Calculated properties

Calculations on CdZn2Te2Se [Cmc21] with r²SCAN+rVV10 yield an atomic volume of 28.1 Å^3/atom.
Calculations on Eu1 Pr1 [P-6m2, no. 187] with r2SCAN yield a formation energy from the elements of 0.01 eV per atom.
With r²SCAN+rVV10, we obtain for the (101) facet of Br4 Li1 Te1 [P-1, no. 2] a specific surface energy of 0.15 J m⁻².
Calculations on H_{i} in Ca1 Gd1 O2 [R-3m, no. 166] with r2SCAN yield a binding energy for single-H insertion of 0.11 eV, a relaxation volume Ω_rel of an interstitial hydrogen atom of 5.3 Å³ and a net cell magnetic moment change ΔM for one added H atom of 0.10 Bohr magnetons.